Computed values

1. a-HfO$_2$ with an OH site density of 6.7 sites/nm², reaction [C2H3O2]* + Ru(tmm)(CO)3 → [C2H3O2]Ru(tmm)(CO)2* + CO (Ru(tmm)(CO)3 = tricarbonyl(trimethylenemethane)ruthenium) at a full inhibitor layer of acetic acid (bound by AcOH + OH* → C2H3O2* + H2O; 6.7 per nm²), 1.19 nm² supercell: r2SCAN+rVV10 (remark: not checked against measurements; one patch of a glass that a learned potential made) reaction energy (from the separated reactants to the adsorbed products) 0.59 eV, reaction energy (from the separated reactants to the separated products) 0.83 eV
2. clean Pt(111), C atom (in C9H9O3Ru; bonded to 2 H, C and Ru; C-C 1.43 Å, C-Ru 2.18 Å) of the adsorbed product of the step Ru(dmbd)(CO)3 → C9H9O3Ru* + H* (Ru(dmbd)(CO)3 dissociates at a C-H bond of one of the diene's methyls; dmbd = 2,3-dimethylbutadiene), adsorbate coverage of 0.94 per nm²: r2SCAN ΔSCF on r2SCAN+rVV10 geometries (remark: not checked against measurements; the program warned about the relaxation's electronic state; the product may have lower forms) initial-state part of the C 1s shift (relative to C bonded to 2 H, C and Ru in gaseous Ru(dmbd)(CO)3, after adding the adsorbate-free surface's work function) 1.93 eV
3. one Pt atom on free-standing graphene with a four-atom hole (one C and its three neighbours) whose 6 rim atoms each carry one H: HSE06+rVV10 on r2SCAN+rVV10 geometries (remark: the same calculation in r2SCAN+rVV10 missed its lab check) binding energy (at its deepest site, against the free atom, positive if bound) 3.20 eV, energy relative to an adatom on the pristine sheet (at its deepest site) -1.60 eV
4. the gas-phase reaction Mn(dmae)2 → Mn(dmae) + dmae, dmae: 2-dimethylaminoethoxo: PBE0-D3(BJ) Mn-O distance to the leaving ligand in the reactant 1.913 Å, Mn-N distance to the leaving ligand in the reactant 2.313 Å, total Wiberg-Mayer bond order to the leaving ligand 0.63, Bader charge on the leaving ligand in the reactant -0.70 e, electronic dissociation energy to unrelaxed fragments 443 kJ/mol
5. Si$_2$Ti (space group Fddd), free-standing (001) nanofilm (thickness 1.07 nm), cell axes a, b, c in order of increasing length, number of atomic layers: 5: PBEsol on rescaled r2SCAN geometries (remark: functionals differ widely on its moments) largest atomic magnetic moment 0.00 μB
6. amorphous In-Ga-Zn-O (In:Ga:Zn = 2:2:1), H atom (of a hydroxyl; nearest O at 0.969 and 2.16 Å; its O has Ga at 2.07 Å (which has 5 O), In at 2.27 Å (5 O), In at 2.35 Å (6 O)) at interstitial H (charge -1; as a hydroxyl; nearest metals Ga at 2.4 Å, In at 2.6 Å, In at 2.7 Å, In at 3.2 Å and In at 3.2 Å): r2SCAN (remark: such values missed their lab check, which had only other elements; a learned potential made the glass; metals trap two of the electrons, and in HSE06 such forms are almost never as stable as charge +1; includes a lasting rearrangement of the glass) quadrupole coupling C_Q of ²H 0.289 MHz, field-gradient asymmetry η 0.05
7. gas-phase reaction Cl2 → 2 Cl: ωB97M-V//PBE0-D3(BJ) (remark: not checked against measurements) reaction enthalpy at 298 K 244.9 kJ/mol
8. gaseous ZnH(hmds)⁻, doublet, anion of: (bis(trimethylsilyl)amido)hydridozinc: ωB97X-D3(BJ) (remark: the ion is at best metastable) Hirshfeld charge on the Zn atom 0.01 e, Hirshfeld charge on the lone H on the central Zn -0.25 e, Hirshfeld charge on the bis(trimethylsilyl)amido ligand -0.76 e, Hirshfeld spin population on the Zn atom 0.69, Hirshfeld spin population on the lone H on the central Zn 0.10, Hirshfeld spin population on the bis(trimethylsilyl)amido ligand 0.21
9. clean Ru(0001), trichloro(cyclopentadienyl)hafnium adsorbed on a full inhibitor layer of bis(dimethylamino)dimethylsilane (bound by SiMe2(NMe2)2 → SiC6H17N2* + ½ H2; 1.9 per nm²), less one molecule per cell,, 1.57 nm² supercell: optB88-vdW//r2SCAN+rVV10 (remark: not checked against measurements) molecular adsorption energy (negative if bound) -2.01 eV
10. Al2O3 (space group R-3c), corundum-type structure, in shear on (0001) along [2-1-10], other stresses relaxed: r2SCAN strain normal to the plane (at 19.2% shear strain) 2.5 %, strain normal to the plane (at 21% shear strain) 4.6 %
11. gas-phase dissociation AlMeCl⁺ → AlCl⁺ + CH3: ωB97M-V//ωB97X-D3(BJ) (remark: not checked against measurements) dissociation energy at 0 K 3.79 eV
12. N on O's site with added H near the interface of amorphous SiO2 on amorphous InGaZnO4 (model 2), 1.8 Å into the amorphous SiO2 from interface 1: HISS (remark: one site in one model; not checked against measurements) passivation reaction energy (negative if exothermic) exchanging atoms with H2 molecules (Fermi level at mid-gap of amorphous InGaZnO4) -2.78 eV